We ran DFT-r2SCAN on Ag5Au5Mg2 (space group C2/m) and found that its average volume of magnesium atoms by Bader partitioning is 5.9 Å3, its average volume of silver atoms by Bader partitioning is 17.6 Å3 and its average volume of gold atoms by Bader partitioning is 21.9 Å3.